hexagonal CdS, Ti_i / r2SCAN+rVV10 with HSE06 band edges (remark: a lower state may be missing; a further charge may be stable) / upper limit of the stable charge-state range: 3 e / lowest stable defect charge state: 0.00 e
tetragonal O3PbTi, Na_i / DD-RSH-CAM (remark: a lower state may be missing; this method missed its lab check) / upper limit of the stable charge-state range: 1 e / lowest stable defect charge state: 0.00 e
substitutional Zr on the S site in freestanding 1T-ZrS2 monolayer / HSE06 (remark: a further charge may be stable; a charge is only barely stable) / largest stable q (signed): 2 e / lowest thermodynamically stable charge state: -1 e
HfO2 (space group P42/nmc), interstitial Ni / r2SCAN with HSE06 band edges (remark: a further charge may be stable; a lower state may be missing) / upper limit of the stable charge-state range: 4 e / lowest stable defect charge state: -2 e
cuprite Cu2O, La_Cu / HSE06 (remark: a further charge may be stable) / upper limit of the stable charge-state range: 2 e / lowest stable defect charge state: 0.00 e
rutile O2Ti, Si_Ti / r2SCAN with HSE06 band edges (remark: a charge may not be stable) / upper limit of the stable charge-state range: 2 e
InAl7N8 (space group Cm), Er on In's site, an ordered alloy / DD-RSH-CAM (remark: a charge may not be stable) / upper limit of the stable charge-state range: 2 e
cubic perovskite O3SrTi, B_O / r2SCAN with HSE06 band edges / upper limit of the stable charge-state range: 5 e / lowest stable defect charge state: 0.00 e
HfO4Si (space group I4_1/amd, #141), Sn_Hf / r2SCAN with HSE06 band edges (remark: a further charge may be stable) / upper limit of the stable charge-state range: 0.00 e / lowest stable defect charge state: -2 e
hexagonal La2O3, P_La / r2SCAN with HSE06 band edges (remark: a further charge may be stable) / upper limit of the stable charge-state range: 2 e / lowest stable defect charge state: 0.00 e
C (space group Fd-3m), interstitial B / HSE06 (remark: a lower state may be missing; this method missed its lab check) / upper limit of the stable charge-state range: 1 e
diamond cubic Si (space group Fd-3m), interstitial C / r2SCAN with HSE06 band edges (remark: a lower state may be missing) / upper limit of the stable charge-state range: 1 e